Calculated properties

[r2SCAN+rVV10] amorphous Si3N4 with 4.3 NH2 and 4.3 NH per nm², reaction Ru(tmm)(CO)3 → Ru(tmm)(CO)2* + CO (Ru(tmm)(CO)3 = tricarbonyl(trimethylenemethane)ruthenium) at a full inhibitor layer of HCOOH (bound by HCOOH + NH2* → CHO2* + NH3; 4.3 per nm²), 1.16 nm² cell (remark: not checked against measurements; its edge-sharing tetrahedra may be unusually reactive; one patch of a glass that a learned potential made; the slab has a lower form): reaction energy with the products still adsorbed, referenced to the separated reactants = 0.58 eV, energy of the separated products relative to the separated reactants = 0.89 eV
[optB88-vdW//r2SCAN+rVV10] bare NiSi(010) slab cut from the Pnma cell with b as its shortest edge, reaction Ru(tmm)(CO)3 → Ru(tmm)(CO)2* + CO* (with further changes of bonds; Ru(tmm)(CO)3 = tricarbonyl(trimethylenemethane)ruthenium), 1.13 nm² cell (remark: not checked against measurements; other bonds change too; the slab has a lower form): reaction energy with the products still adsorbed, referenced to the separated reactants = -1.77 eV
[optB88-vdW//r2SCAN+rVV10] a-HfO2 slab with 6.7 surface OH per nm², reaction [C6H6N]* + HfCl4 → Cl* + [C6H6N]HfCl3 at a full inhibitor layer of aniline (bound by aniline + OH* → C6H6N* + H2O; 4.2 per nm²), less one molecule per cell,, 1.19 nm² cell (remark: not checked against measurements; one patch of a glass that a learned potential made): energy of the separated products relative to the separated reactants = 0.30 eV
[rev-vdW-DF2] reaction Ru(Me-amd)* + O* → Ru* + CH3NC(CH3)(O)NCH3* on Ru(10-11), Me-amd: N,N'-dimethylacetamidinate (remark: this method puts whole depositions too far uphill): ΔE_rxn (species adsorbed separately) = 0.88 eV
[r2SCAN+rVV10//rev-vdW-DF2] the reaction SiI2N(CH3)2* → SiIN(CH3)2* + I* on Si-terminated C54-TiSi2(111) (remark: not checked against measurements): ΔE_rxn (species adsorbed separately) = -0.05 eV
[r2SCAN+rVV10] amorphous InGaZnO4 with an areal OH density of 6.9 groups/nm², reaction O-H* + O-Zr(NEtMe)3* → (O)2Zr(NEtMe)2* + HNEtMe (later ligand exchange; following O-H* + Zr(NEtMe)4 → O-Zr(NEtMe)3* + HNEtMe; the grafted Zr is bonded to one O and one OH of the surface), 1.16 nm² cell (remark: not checked against measurements; one patch of a glass that a learned potential made): ΔE_r at the best site identified, products at infinite separation = 0.49 eV
[HSE06-D3(BJ)//r2SCAN+rVV10] a-Al2O3 slab with 7.2 surface OH per nm², reaction O-H* + MoOF4 → O-MoOF3* + HF at a full inhibitor layer of bis(dimethylamino)dimethylsilane (bound by SiMe2(NMe2)2 + H* → SiC4H12N* + C2H7N; 1.8 per nm²), 1.11 nm² cell (remark: not checked against measurements; one patch of a glass that a learned potential made; the slab has a lower form): reaction energy with the products still adsorbed, referenced to the separated reactants = -1.37 eV, energy of the separated products relative to the separated reactants = -1.28 eV
[r2SCAN+rVV10//rev-vdW-DF2] surface reaction of acac ligands with adsorbed NH3 to adsorbed Hacac and NH2 on Mo(111), Hacac: acetylacetone (enol), acac: acetylacetonate (remark: not checked against measurements): ΔE_rxn (species adsorbed separately) = 0.37 eV
[rev-vdW-DF2] H atom transfer from adsorbed SiH2CH3 to the Si-terminated (112) surface of tetragonal WSi2, leaving SiHCH3* (remark: not checked against measurements): ΔE_rxn (species adsorbed separately) = -0.41 eV
[r2SCAN+rVV10] clean (111) surface of copper, reaction Hf(NMe2)4 → C8H23HfN4* + H* (by C-H scission; Hf(NMe2)4 = tetrakis(dimethylamido)hafnium) at a full inhibitor layer of 1,3-dimethylimidazol-2-ylidene (bound by IMe → C5H7N2* + ½ H2; 3.4 per nm²), 1.48 nm² cell (remark: not checked against measurements; a product has no bond to the surface, and might desorb; the inhibitors move aside, over an unknown barrier): reaction energy with the products still adsorbed, referenced to the separated reactants = 0.41 eV
[rev-vdW-DF2] reaction Ni(CH2CHCH)(Cp)* → Ni(Cp)* + CH2CHCH* on Ni-terminated δ-Ni2Si(100) (axes b < a < c) (remark: this method puts whole depositions too far uphill): ΔE_rxn (species adsorbed separately) = 0.05 eV
[r2SCAN+rVV10] Si(100)-(2×1) passivated with one H per dimer atom (two per dimer), etch step (*Si)SiF3 + F2(g) → *SiF + SiF4(g) (F2 breaking the last Si-Si back bond; once the site has reacted with 2 HF), 1.18 nm² cell (remark: not checked against measurements): net reaction energy including product desorption, relative to the separated reactants = -8.04 eV
[rev-vdW-DF2] splitting of surface-bound HF into adsorbed fluorine and hydrogen atoms on Co/Si-terminated CoSi(100) (remark: not checked against measurements): ΔE_rxn (species adsorbed separately) = -1.08 eV
[r2SCAN on r2SCAN+rVV10 geometries] hydrogenated amorphous Si network (H12Si108) in which 10% of the atoms are H, reaction Si-H + H2O → Si-OH + H2 of one molecule with one Si-H bond, at one 1.49 Å bond picked as typical, with the attacked Si bonded to H at 1.49, H at 1.49, Si at 2.30 and Si at 2.30 Å, and the leaving H to 1 Si (remark: the same calculation in r2SCAN+rVV10 missed its lab check on reaction energies; a learned potential made the glass; some cells of the glass have a lower form): reaction energy ΔE (from the isolated molecule and bare glass, byproduct released as gas, negative if favorable) = -0.42 eV
[HSE06-D3(BJ)//r2SCAN+rVV10] Si0.5Ge0.5(100)-(2×1) with one H per dimer atom, etch step (*Si)GeH3 + H(g) → *Si• + GeH4(g) (H• breaking the last Ge-Si back bond, from the Ge side; once the site has reacted with 2 H2), at a site where one Ge atom starts bonded to H at 1.53, H at 1.53, H at 1.54, Si at 2.39 Å, 1.22 nm² cell (remark: not checked against measurements; one random arrangement of the alloy): net reaction energy including product desorption, relative to the separated reactants = -0.98 eV, E(adsorbed products) − E(separated reactants) = -1.35 eV, energy of the desorbed gaseous product relative to its adsorbed state = 0.37 eV
[optB88-vdW//rev-vdW-DF2] the reaction CHNH* → HCN* + H* on Co/Si-terminated CoSi2(110) (remark: not checked against measurements): ΔE_rxn (species adsorbed separately) = 0.67 eV